[HSE06] tetragonal iridium boride IrB [P4/nmm]: electronic density of states near the Fermi level (within about 0.2 eV) = 0.234 states/eV per atom, mean Fermi speed = 6.803 10⁵ m/s
[vdW-DF2] cubic intermetallic PtAg3 [Pm-3m], +1% axial strain in the [001] direction: electronic density of states near the Fermi level (within about 0.2 eV) = 0.287 states/eV per atom, mean Fermi speed = 9.819 10⁵ m/s, energy relative to the unstrained structure = 0.343 meV per atom, tension-positive uniaxial stress = 0.503 GPa
[LAK] cubic intermetallic SrPdCd4 [F-43m]: electronic density of states near the Fermi level (within about 0.2 eV) = 0.129 states/eV per atom
[AM05] monoclinic intermetallic PtAl5 [C2/m]: electronic density of states near the Fermi level (within about 0.2 eV) = 0.332 states/eV per atom, unscreened plasma energy averaged over polarisation directions = 6.980 eV, ρ × λ (directional average) = 10.23 10⁻¹⁶ Ω m²
[r2SCAN] trigonal SnSi2Ge3 [P3m1], under biaxial strain of -0.5% in the (0001) plane: electronic density of states near the Fermi level (within about 0.2 eV) = 0.032 states/eV per atom, energy relative to the unstrained structure = 0.719 meV per atom, ⟨σ_∥⟩ (tension positive) = -0.858 GPa
[PBEsol] tetragonal tungsten titanium carbide W2TiC3 [I4/mmm]: electronic density of states near the Fermi level (within about 0.2 eV) = 0.404 states/eV per atom, Hill-averaged shear modulus G_H = 207.9 GPa, isotropic Young's modulus in the Voigt–Reuss–Hill (VRH) scheme = 518.9 GPa, elastic constant C11 = 636.2 GPa, elastic constant C12 = 284.6 GPa, elastic constant C13 = 123.8 GPa
[WC] hexagonal intermetallic Ca3CuAl3Sn2 [P-62m]: electronic density of states near the Fermi level (within about 0.2 eV) = 0.297 states/eV per atom
[PBEsol] PdAl2 [Fm-3m], +4.5% shear strain between [110] and [001]: electronic density of states near the Fermi level (within about 0.2 eV) = 0.384 states/eV per atom, mean Fermi speed = 10.43 10⁵ m/s, energy relative to the unstrained structure = 3.646 meV per atom, τ_shear = 1.702 GPa